gas-phase conversion of GeCl$_{3}$NH$_{2}$ to GeCl$_{2}$(NH$_{2}$)$_{2}$ via protonolysis by NH$_{3}$ with release of HCl by CCSD(T)//ωB97X-D3(BJ) => ΔH of reaction at 298 K 33.2 kJ mol⁻¹
tetragonal SrTiO$_{3}$, ruthenium on the titanium site, charge 0, spin 1, about C1 symmetry, nucleus: Ti with 6 O at 1.87 to 2.04 Å, 3.92 Å from the atom with the most spin by HSE06 (remark: hardly checked against measurements for such a metal; some of the distortion may be the host's own) => principal value of A(⁴⁷Ti) with the smallest magnitude 0.81 MHz, principal titanium-47 hyperfine parameter of intermediate magnitude 0.92 MHz, principal value of A(⁴⁷Ti) with the largest magnitude 0.96 MHz, a$_{iso}$^core(⁴⁷Ti) 0.14 MHz
monoclinic HfO$_{2}$, nitrogen–tin complex (N$_{\mathrm{i}}$–Sn$_{\mathrm{Hf}}$), charge +2, spin 1/2, about C1 symmetry, nucleus: O with 1 N at 1.34 Å and 2 Hf at 2.19 to 2.26 Å, 1.34 Å from the atom with the most spin by r²SCAN on HSE06 geometries => oxygen-17 quadrupole coupling constant (QCC) -11.3 MHz, spin-up minus spin-down electron count in the atom's Voronoi cell 0.149 electrons
monoclinic ZrO2 in P21/c, In on Zr's site, charge +1, spin 1, about C1 symmetry, nucleus: Zr with 7 O at 2.08 to 2.21 Å, 3.75 Å from the atom with the most spin by HSE06 (remark: a lower, rearranged state exists; the isotropic part lacks core polarization) => ⁹¹Zr anisotropic hyperfine coupling constant b (A∥ = a + 2b) -0.28 MHz
ZrSiO4 in I41/amd, interstitial Co by r²SCAN with HSE06 band edges (remark: a lower state may be missing) => E$_{ZPL}$ (electron capture, initial charge +2) 3.66 eV, lattice reorganization energy λ (e⁻ capture, initial q = +2) 1.03 eV, mean phonon energy of the q → q − 1 electron-capture transition with q = +2 70 meV, S (Huang–Rhys, lower bound) for e⁻ capture at q = +2 14.7, configuration-coordinate crossing-point barrier for electron capture by the +2 charge state 1.68 eV, PL band width W(300 K) for electron capture by the +2 state 0.68 eV
InGaZnO$_{4}$ in a low-density amorphous state at 5.53 g/cm³, O atom (neighbours Ga at 1.83 Å (which has 5 O), In at 2.12 Å (6 O), In at 2.13 Å (5 O)), sample 6, generated by quenching, no defect introduced, smeared by 1 eV, energy axis anchored to the peak position measured for ZnO by LAK with a full core hole on r²SCAN geometries (remark: not checked against measurements; a learned potential made the glass) => O K-edge absorption cross section at the 1st of 2 peaks 1.04 Mb, O K-edge XAS intensity at the top of peak 2 of 2 (as a cross section) 0.70 Mb
hexagonal Ti$_{2}$AlN in P6$_{3}$/mmc, hexagonal, scandium diffusing by the vacancy mechanism, substitutional on the Al site, paired with V_Al by RPBE on r²SCAN geometries (remark: the same calculation in r2SCAN missed its lab check; an upper bound) => diffusion activation energy at constant vacancy concentration 0.74 eV
2×2 adatom structure of clean Si(111), band of the antisymmetric deformation of CH3 bonded to Si (2 modes per cell) at the reacting site after the step SiH3CH3(g) → SiH2CH3* + H* (at an adatom and the nearest rest atom (bare Si and bare Si)), A$_{cell}$ = 1.5 nm² by r²SCAN+rVV10 (remark: not checked against measurements; the product may have lower forms) => infrared intensity per cell for polarization perpendicular to the surface 0.0 km/mol
hydroxyl-terminated α-Al$_{2}$O$_{3}$(0001), 15.3 bridging OH per nm², reaction O-H* + Ga2Cl6 → O-Ga2Cl5* + HCl (first ligand exchange), lateral cell area of 1.37 nm² by r²SCAN+rVV10 (remark: not checked against measurements) => energy of reaction from isolated reactants to isolated products, at the best site identified -1.68 eV
4H-SiC(0001) surface with each topmost Si atom terminated by one H atom, etch step (*C)3Si(OH) + H2O(g) → (*C)2Si(OH)2 + *CH (H2O breaking the Si-C back bond), 0.98 nm² slab model by transition-state theory on HSE06-D3(BJ)//r²SCAN+rVV10 (remark: r2SCAN+rVV10 missed its lab check on barriers; on the hexagonally stacked one of this polytype's two terraces) => log10(r/s⁻¹) for barrier crossing per vacant site from the gas at 1 Torr and 25 °C -44.4, log10(r/s⁻¹) for barrier crossing per vacant site from the gas at 1 Torr and 250 °C -24.7, log10(r/s⁻¹) for barrier crossing per vacant site from the gas at 1 Torr and 600 °C -14.2, log10 of the rate constant in s⁻¹ for reaction from the adsorbed state at 25 °C -40.6, log10 of the rate constant in s⁻¹ for reaction from the adsorbed state at 250 °C -18.8, log10 of the rate constant in s⁻¹ for reaction from the adsorbed state at 600 °C -7.3
SiH3(NiPr2) adsorbed on bare In0.5Ga0.5As(110), coverage 0.69 per nm², intact by r²SCAN+rVV10 (remark: the alloy is an ordered stand-in) => total Bader charge summed over the adsorbate atoms, net of nuclear charge 0.03 e, adsorption-induced vacuum level shift -0.60 eV
adsorbed Ag monomer on Ta(110) stretched biaxially by 3% by PBEsol (remark: the same calculation in r2SCAN+rVV10 missed its lab check on metal adatoms) => adsorption energy referenced to the isolated gas-phase atom (negative if bound) -3.356 eV